{"formula": "Ti6Ga2BC", "sg": "Fm-3m", "xc": "MS2", "remark": "doubtful: it includes the strain energy of another functional's geometry", "ΔE_mix vs. Pm-3m Ti3GaC and Pm-3m Ti3GaB [meV per atom]": -3.498}